Calculations on Hf2MoSn in No. 123 with DFT (r2SCAN) yield a unscreened plasma energy of free electrons of 3.76 eV, a least unscreened plasma energy over polarisations of 3.57 eV, a lowest plasmon of 14.14 eV, a sunlight absorbed by an opaque piece of 46 %, a daylight through a 10 nm film of 20 % and a width of hyperbolic range of 0.00 eV.
With DFT (r2SCAN), we obtain for RhZn3 in I4/mmm a unscreened plasma energy of free electrons of 5.72 eV, a least unscreened plasma energy over polarisations of 5.62 eV, a lowest plasmon of 15.21 eV, a sunlight absorbed by an opaque piece of 42 %, a daylight through a 10 nm film of 36 % and a width of hyperbolic range of 0.00 eV.
Calculations on Ni3Sn2 in No. 166 with DFT (r2SCAN) yield a unscreened plasma energy of free electrons of 2.69 eV, a least unscreened plasma energy over polarisations of 2.62 eV, a lowest plasmon of 15.48 eV, a plasmonic quality −ε1/ε2 at 633 nm of 0.55, a sunlight absorbed by an opaque piece of 40 % and a daylight through a 10 nm film of 35 %.
With DFT (r2SCAN), we obtain for ScZrAu2 in Pm a unscreened plasma energy of free electrons of 3.19 eV, a least unscreened plasma energy over polarisations of 2.00 eV, a lowest plasmon of 13.17 eV, a plasmonic quality −ε1/ε2 at 633 nm of 0.11, a sunlight absorbed by an opaque piece of 44 % and a daylight through a 10 nm film of 30 %.
Calculations on Ca2Sc3S6 in No. 12 with DFT (r2SCAN) yield a unscreened plasma energy of free electrons of 2.67 eV, a least unscreened plasma energy over polarisations of 2.35 eV, a lowest plasmon of 1.15 eV, a width of clear window above plasmon of 1.89 eV, a sunlight absorbed by an opaque piece of 75 % and a daylight through a 10 nm film of 90 %.
With DFT (r2SCAN), we obtain for SrAg9Al2 in No. 141 a unscreened plasma energy of free electrons of 4.18 eV, a least unscreened plasma energy over polarisations of 4.01 eV, a lowest plasmon of 7.46 eV, a plasmonic quality −ε1/ε2 at 633 nm of 2.8, a sunlight absorbed by an opaque piece of 16 % and a daylight through a 10 nm film of 43 %.
With DFT (r2SCAN), we obtain for Ni2CuAl in No. 123 a unscreened plasma energy of free electrons of 4.09 eV, a least unscreened plasma energy over polarisations of 3.54 eV, a plasmonic quality −ε1/ε2 at 633 nm of 0.50, a sunlight absorbed by an opaque piece of 36 %, a daylight through a 10 nm film of 27 % and a mean interband ε2 from 800 to 2500 nm of 51.
Calculations on FeRu2Al3 in No. 123 with DFT (r2SCAN) yield a unscreened plasma energy of free electrons of 3.91 eV, a lowest plasmon of 21.59 eV, a sunlight absorbed by an opaque piece of 45 %, a daylight through a 10 nm film of 28 % and a mean interband ε2 from 800 to 2500 nm of 28.
Calculations on YHf4N6 in Cmcm with DFT (r2SCAN) yield a unscreened plasma energy of free electrons of 3.01 eV, a least unscreened plasma energy over polarisations of 1.57 eV, a lowest plasmon of 1.57 eV, an interband onset of 0.58 eV, a width of clear window above plasmon of 0.17 eV and a sunlight absorbed by an opaque piece of 65 %.
Calculations on Y2ScP3 in No. 164 with DFT (r2SCAN) yield a unscreened plasma energy of free electrons of 2.08 eV, a lowest plasmon of 16.72 eV, a sunlight absorbed by an opaque piece of 62 %, a daylight through a 10 nm film of 38 %, a width of hyperbolic range of 0.00 eV and a mean interband ε2 from 800 to 2500 nm of 6.8.
Calculations on Ba2Pd6SnSi in No. 12 with DFT (r2SCAN) yield a unscreened plasma energy of free electrons of 3.30 eV, a least unscreened plasma energy over polarisations of 3.17 eV, a lowest plasmon of 10.36 eV, a sunlight absorbed by an opaque piece of 48 %, a daylight through a 10 nm film of 27 % and a width of hyperbolic range of 0.00 eV.
Calculations on Y2Ga8Al in No. 123 with DFT (r2SCAN) yield a unscreened plasma energy of free electrons of 5.64 eV, a least unscreened plasma energy over polarisations of 5.52 eV, a lowest plasmon of 14.11 eV, a plasmonic quality −ε1/ε2 at 633 nm of 0.67, a sunlight absorbed by an opaque piece of 24 % and a daylight through a 10 nm film of 14 %.
With r²SCAN+rVV10, we obtain for Y4Te7 in No. 111 a unscreened plasma energy of free electrons of 3.77 eV, a least unscreened plasma energy over polarisations of 0.68 eV, a lowest plasmon of 1.42 eV, a width of clear window above plasmon of 0.00 eV, a sunlight absorbed by an opaque piece of 61 % and a daylight through a 10 nm film of 60 %.
With DFT (r2SCAN), we obtain for Sr2Au4ZnGa3 in No. 115 a unscreened plasma energy of free electrons of 5.04 eV, a least unscreened plasma energy over polarisations of 4.41 eV, a lowest plasmon of 11.50 eV, a plasmonic quality −ε1/ε2 at 633 nm of 0.53, a sunlight absorbed by an opaque piece of 31 % and a daylight through a 10 nm film of 24 %.
With DFT (r2SCAN), we obtain for TbZn2 in No. 74 a unscreened plasma energy of free electrons of 4.18 eV, a least unscreened plasma energy over polarisations of 3.70 eV, a lowest plasmon of 13.28 eV, a plasmonic quality −ε1/ε2 at 633 nm of 0.47, a sunlight absorbed by an opaque piece of 40 % and a daylight through a 10 nm film of 37 %.
With DFT (r2SCAN), we obtain for Nb6MoRh in Pm-3 a unscreened plasma energy of free electrons of 4.01 eV, a lowest plasmon of 10.50 eV, a plasmonic quality −ε1/ε2 at 633 nm of 0.27, a sunlight absorbed by an opaque piece of 31 %, a daylight through a 10 nm film of 12 % and a mean interband ε2 from 800 to 2500 nm of 72.